Simulation summary

PBEsol+D3(BJ) gives Zn$_2$PBr in #160 (remark: doubtful: it includes the strain energy of another functional's geometry) a ΔE$_f$ of -0.37 eV atom⁻¹.

LDA gives SnSiO4 in P-3m1 (remark: doubtful: it includes the strain energy of another functional's geometry) a ΔE$_f$ of -2.07 eV atom⁻¹.

PET-OMAD-S (machine-learned potential) predicts that CuPt-ordered Ga2AsSb in R3m has a ΔE$_f$ of -0.19 eV atom⁻¹.

In the lab, TiAl3 (I4/mmm) shows a formation enthalpy of -34 kcal/mol, or -0.369 eV/atom. vdW-DF-cx gives D022 titanium trialuminide a ΔE$_f$ of -0.40 eV atom⁻¹.

PBE+D3 gives Cd$_2$AsI in #160 (remark: doubtful: it includes the strain energy of another functional's geometry) a ΔE$_f$ of -0.31 eV atom⁻¹.

GGA-PBE predicts that Cs$_4$P$_3$Br$_3$ in #8 has a ΔE$_f$ of -1.01 eV atom⁻¹.

GGA-PBEsol gives praseodymium chromium sulfide (PrCrS$_3$) in #221 a ΔE$_f$ of -1.14 eV atom⁻¹.

GGA-PBE gives intermetallic MnPt$_2$Ni$_9$ in #123 a ΔE$_f$ of -0.08 eV atom⁻¹.

r²SCAN gives Nb4C3Si in P63/mmc a ΔE$_f$ of -0.66 eV atom⁻¹.

GGA-PBE predicts that intermetallic CoPt$_2$Fe in #123 has a ΔE$_f$ of -0.19 eV atom⁻¹.

GGA-PBE predicts that barium zirconium tin oxide (Ba$_2$ZrSnO$_6$) in #225 has a ΔE$_f$ of -2.76 eV atom⁻¹.

GGA-PBEsol gives WMoO4 in P-6m2 (remark: doubtful: it includes the strain energy of another functional's geometry) a ΔE$_f$ of -2.03 eV atom⁻¹.

WC predicts that Y$_2$Al$_3$BN$_6$ in #156 (remark: doubtful: it includes the strain energy of another functional's geometry) has a ΔE$_f$ of -1.05 eV atom⁻¹.

GGA-PBE predicts that intermetallic NbVGa$_6$ in #12 has a ΔE$_f$ of -0.22 eV atom⁻¹.

GGA-PBEsol gives LaAu2 in P6/mmm a ΔE$_f$ of -0.78 eV atom⁻¹.

GGA-PBEsol predicts that hafnium titanium vanadium oxide (HfTiV$_2$O$_8$) in #35 has a ΔE$_f$ of -2.88 eV atom⁻¹.